First-principles data

formula  space group  system  theory  ionisation energy [eV]
SrZn2As2  -  (100) film, about 8 Å thick (on the ordered crystal's own axes), with P for the outermost As  LDA  3.43
KZnSb (11-20) surface  P-6m2  4.5 Å slab  LDA  3.40
CaBiS₂Cl (100) surface  C2/m  19.7 Å slab  r²SCAN  5.55
BaAu₂SiSe₄ (001) surface  I222  12.4 Å slab  PBEsol+D3(BJ)  5.26
CsBr₂ (110) surface  I4/mmm  13.8 Å slab  r²SCAN  5.84
Ca₂NBr (11-20) surface  R-3m  7.3 Å slab  rSCAN  3.19
PbSnTe₂  -  slab model of the (11-20) surface, approximately 9 Å thick, {110} in cubic notation  N12  4.20
Mg2NiBr6  C2/m  sheet, 1 layer  LDA  6.83
NiCl₂  P6₃mc  2D sheet, 2-layer stack  rVV10  6.81
Al4PAsSb2  P3m1  (11-20) surface, 6.2 Å film  PBEsol  5.13
CdZn₄Se₃Te₂ (010) surface  Imm2  8.4 Å slab  PBEsol  5.12
HfTiSi₂O₈ (001) surface  Immm  9.6 Å slab  PBEsol  6.99